Computed values

Sn2CuCoHf2 in I-42d, element: Sn by r2SCAN, harmonic => root-mean-square displacement of Sn along one axis at 298 K by r2SCAN 0.065 Å
SnCuTi in P63mc, element: Sn by r2SCAN, harmonic => root-mean-square displacement of Sn along one axis at 298 K by r2SCAN 0.08 Å
SnRh4B2 in I4/mcm, element: Sn by r2SCAN, harmonic => root-mean-square displacement of Sn along one axis at 298 K by r2SCAN 0.071 Å
Sn17Pd17Hf16Li4 in I-4, element: Sn by r2SCAN, harmonic => root-mean-square displacement of Sn along one axis at 298 K by r2SCAN 0.07 Å